| Compound | Symmetry | Case | Functional | Remark | ΔE_sub [eV] |
|---|---|---|---|---|---|
| C15 NbCo₂ | - | Sb dopant on a Nb site (Sb_Nb), 1 of 8 replaced | PET-OMat-S (machine-learned potential) | - | 0.51 |
| MoPd9Ag2 | P4/mmm | Mg substituting for Ag, 1 in 4 | PBEsol | - | -1.81 |
| Ca1 Ir1 La2 | #160 | Sr dopant on a La site (Sr_La) (site 1 of 2), 1 of 14 replaced | LAK | doubtful: it includes the strain energy of another functional's geometry | 0.59 |
| huanzalaite (MgWO₄) | - | Au dopant on a Mg site (Au_Mg), 1 of 4 replaced | vdW-DF2 | doubtful: it includes the strain energy of another functional's geometry | 8.12 |
| MgPbSnS3 | P3m1 | Ge substituting for Sn, 1 in 4 | HSE06 | - | 0.42 |
| Ba1 Nb1 O3 | #194 | vanadium dopant on a Nb site, 1 of 8 replaced | r2SCAN | - | -0.37 |
| La2 O6 Sn1 Sr1 | #148 | Ba dopant on a Sr site (Ba_Sr), 1 of 4 replaced | r2SCAN+SOC | - | 0.98 |
| Cl2 Hg3 Se2 | #199 | Bi dopant on a Se site (Bi_Se), 1 of 8 replaced | HSE06 | doubtful: it includes the strain energy of another functional's geometry | 1.53 |
| chalcopyrite AgAlTe₂ | - | vanadium dopant on an Ag site, 1 of 8 replaced | r2SCAN+D3(BJ)-ATM | doubtful: it includes the strain energy of another functional's geometry | 1.10 |
| reidite (ZrSiO4) | I41/a | Br substituting for O, 1 in 16 | LDA | doubtful: it includes the strain energy of another functional's geometry | 7.91 |
| Hg5 Te6 Zn1 | #156 | Cd dopant on a Hg site (Cd_Hg) (site 3 of 5), 1 of 15 replaced | HSE06 | doubtful: it includes the strain energy of another functional's geometry | -0.64 |
| Ge1 Na2 Se3 | #14 | S dopant on a Se site (S_Se) (site 2 of 3), 1 of 12 replaced | PET-OMat-S (machine-learned potential) | - | -0.12 |